DFT-r2SCAN run on PdBaF4 [Fddd, orthorhombic] finished: V_zz at the Ba nucleus = -7.97 ×10²¹ V/m², Ba quadrupolar asymmetry parameter η_Q = 0.00, absolute value of the nuclear quadrupole coupling constant of barium = 45.5 MHz, highest Ba NQR frequency = 22.8 MHz, V_zz at the F nucleus = 13.2 ×10²¹ V/m², F quadrupolar asymmetry parameter η_Q = 0.07
r²SCAN+rVV10 run on Sc2YSb [Cmcm, orthorhombic] finished: DOS at E_F = 0.85 per eV per atom
r²SCAN+rVV10 run on Bi5La4Sr [Immm, orthorhombic] finished: λ at the reflectance dip = 560 nm, reflectivity at the dip wavelength = 31 %
r²SCAN+rVV10 run on C6H6Br2Cl2CuN4 [P21/c] finished: V_zz at the Cu nucleus = -12.7 ×10²¹ V/m², Cu quadrupolar asymmetry parameter η_Q = 0.12, absolute value of the nuclear quadrupole coupling constant of copper = 67.4 MHz, highest Cu NQR frequency = 33.8 MHz, V_zz at the Br nucleus = 79.8 ×10²¹ V/m², Br quadrupolar asymmetry parameter η_Q = 0.04